Simulation summary

According to CCSD(T)//ωB97X-D3(BJ), ion-pair production in the gas phase (e + TaF$_{3}$(NH$_{2}$) → TaF$_{3}$⁺ + NH$_{2}$⁻ + e) (remark: not checked against measurements) has a thermochemical threshold energy at 0 K of 11.15 eV.
At the B2GP-PLYP-D3(BJ)//ωB97X-D3(BJ) level, the gas-phase dissociative electron attachment e⁻ + SiMe3F → SiMe2F⁻ + CH3 (remark: not checked against measurements) shows a thermochemical threshold energy at 0 K of 2.90 eV.
At the CCSD(T)//ωB97X-D3(BJ) level, dissociative electron attachment to gas-phase CuCl(NH$_{2}$) producing CuCl⁻ and NH$_{2}$ (remark: not checked against measurements) shows a thermochemical threshold energy at 0 K of 0.97 eV.
According to CCSD(T)//ωB97X-D3(BJ), the gas-phase dissociative electron attachment e⁻ + Te(OEt)2 → Te(OEt) + OEt⁻ (remark: not checked against measurements) has a thermochemical threshold energy at 0 K of 0.82 eV.
At the r2SCAN-D4//ωB97X-D3(BJ) level, electron-impact ion-pair formation from gas-phase CF$_{3}$OCH$_{3}$ yielding CF$_{3}$⁻ and rearranged OCH$_{3}$⁺ (parent molecule: methyl trifluoromethyl ether) (remark: not checked against measurements) shows a thermochemical threshold energy at 0 K of 10.03 eV.
According to B2GP-PLYP-D3(BJ)//ωB97X-D3(BJ), electron ionization of gaseous Ge(NH$_{2}$)$_{4}$ with neutral loss of Ge(NH$_{2}$)$_{3}$ to leave NH$_{2}$⁺ and 2 free electrons (remark: not checked against measurements) has a thermochemical threshold energy at 0 K of 14.84 eV.
At the B2GP-PLYP-D3(BJ)//ωB97X-D3(BJ) level, the gas-phase ion-pair formation e⁻ + BMe2(NH3) → BMe2⁻ + NH3⁺ + e⁻ (remark: not checked against measurements) shows a thermochemical threshold energy at 0 K of 10.86 eV.
At the B2GP-PLYP-D3(BJ)//ωB97X-D3(BJ) level, the gas-phase dissociative ionization e⁻ + MoO2ClI → MoOClI⁺ + O + 2 e⁻ (remark: not checked against measurements) shows a thermochemical threshold energy at 0 K of 15.03 eV.
At the r2SCAN-D4//ωB97X-D3(BJ) level, ion-pair production in the gas phase (e + SO$_{2}$F$_{2}$ → SOF$_{2}$⁺ + O⁻ + e) (remark: not checked against measurements) shows a thermochemical threshold energy at 0 K of 14.70 eV.
According to PBE0-D3(BJ)//ωB97X-D3(BJ), the gas-phase dissociative ionization e⁻ + SiMe3(OPh) → SiMe2(OPh) + CH3⁺ + 2 e⁻ (remark: not checked against measurements) has a thermochemical threshold energy at 0 K of 13.82 eV.
According to ωB97M-V//ωB97X-D3(BJ), the gas-phase ion-pair formation e⁻ + Fe(chd)(CO)2 → Fe(chd)(CO)⁻ + CO⁺ + e⁻ (chd: 1,3-cyclohexadiene) (remark: not checked against measurements; the double hybrid and the other functionals disagree; a ground state's spin is unsure) has a thermochemical threshold energy at 0 K of 14.53 eV.
At the r2SCAN-D4//ωB97X-D3(BJ) level, the gas-phase dissociative electron attachment e⁻ + In(allyl)Me → InMe + allyl⁻ (remark: not checked against measurements) shows a thermochemical threshold energy at 0 K of 0.17 eV.
According to PBE0-D3(BJ)//ωB97X-D3(BJ), the gas-phase dissociative ionization e⁻ + HfCl2(OtBu) → HfCl2⁺ + OtBu + 2 e⁻ (remark: not checked against measurements) has a thermochemical threshold energy at 0 K of 12.75 eV.
At the B2GP-PLYP-D3(BJ)//ωB97X-D3(BJ) level, the gas-phase dissociative ionization e⁻ + AlH3(PMe3) → AlH2(PMe3) + H⁺ + 2 e⁻ (remark: not checked against measurements) shows a thermochemical threshold energy at 0 K of 17.11 eV.
At the CCSD(T)//ωB97X-D3(BJ) level, the gas-phase dissociative electron attachment e⁻ + TeMe(SH) → Te(SH) + CH3⁻ (remark: not checked against measurements) shows a thermochemical threshold energy at 0 K of 2.11 eV.
According to r2SCAN-D4//ωB97X-D3(BJ), the gas-phase dissociative electron attachment e⁻ + CFBrI2 → CBrI2⁻ + F (remark: not checked against measurements) has a thermochemical threshold energy at 0 K of 1.82 eV.
At the B2GP-PLYP-D3(BJ)//ωB97X-D3(BJ) level, dissociative ionization of gas-phase IrFCl2 by electron impact to give IrCl2⁺ + F + 2e⁻ (remark: not checked against measurements) shows a thermochemical threshold energy at 0 K of 13.07 eV.
At the r2SCAN-D4//ωB97X-D3(BJ) level, electron ionization of gaseous Fe(CO)$_{3}$ with neutral loss of Fe(CO)$_{2}$ to leave CO⁺ and 2 free electrons (remark: not checked against measurements) shows a thermochemical threshold energy at 0 K of 16.02 eV.
At the B2GP-PLYP-D3(BJ)//ωB97X-D3(BJ) level, the RuClBr⁻ + Br dissociation channel of electron attachment to an isolated RuClBr$_{2}$ molecule (remark: not checked against measurements) shows a thermochemical threshold energy at 0 K of -0.69 eV.
At the B2GP-PLYP-D3(BJ)//ωB97X-D3(BJ) level, Sn(OH)(g) + e⁻ → Sn(g) + OH⁻(g) (remark: not checked against measurements; an atom's spin-orbit lowering may be too small) shows a thermochemical threshold energy at 0 K of 1.99 eV.
According to PBE0-D3(BJ)//ωB97X-D3(BJ), the gas-phase dissociative electron attachment e⁻ + Mo(NtBu)2Cl → Mo(NtBu)Cl + NtBu⁻ (remark: not checked against measurements) has a thermochemical threshold energy at 0 K of 4.08 eV.
According to r2SCAN-D4//ωB97X-D3(BJ), the gas-phase dissociative ionization e⁻ + ZnMeBr → ZnMe + Br⁺ + 2 e⁻ (remark: not checked against measurements) has a thermochemical threshold energy at 0 K of 15.94 eV.
At the PBE0-D3(BJ)//ωB97X-D3(BJ) level, the gas-phase dissociative ionization e⁻ + Hf(EtCp)(NMe2) → Hf(NMe2) + EtCp⁺ + 2 e⁻ (remark: not checked against measurements; a ground state's spin is unsure) shows a thermochemical threshold energy at 0 K of 11.93 eV.
At the B2GP-PLYP-D3(BJ)//ωB97X-D3(BJ) level, dissociative attachment (e + CrO → Cr⁻ + O, gas phase) (remark: not checked against measurements; spin-contaminated) shows a thermochemical threshold energy at 0 K of 3.49 eV.